MS-B86bl run on SrAu5Zn, (100) film, about 11 Å thick (remark: doubtful) finished: density of states within about 0.2 eV of the Fermi level = 0.317 states/eV per atom